Task: estimate the DFT-r2SCAN result for orthorhombic Al2B2CoMn2(110) surface [Cmmm] (Al termination above B).
Answer: perpendicular relaxation of the outermost aluminum atoms away from the slab's central plane -0.11 Å

Q: What does DFT-r2SCAN give for orthorhombic BaCuO7V2(100) surface [Pnma] (Ba termination above 2 O)?
A: The perpendicular relaxation of the outermost barium atoms away from the slab's central plane is -0.33 Å.

Task: estimate the DFT-r2SCAN result for tetragonal As2CaNi2(101) surface [I4/mmm] (half a plane of Ca termination above Ni).
Answer: perpendicular relaxation of the outermost calcium atoms away from the slab's central plane -0.33 Å

Q: What does DFT-r2SCAN give for orthorhombic BaCaO7V2(101) surface [Pnma] (half a plane of O termination above O, VO, O, BaVO2, half a plane of O and O)?
A: The perpendicular relaxation of the outermost oxygen atoms away from the slab's central plane is -0.01 Å.